Computed values

crystal; space group; case; theory; work function [eV]
Bi₃Pt₂Sb(0001) surface; R-3, no. 148; t_film = 11.9 Å; GGA-PBEsol; 4.14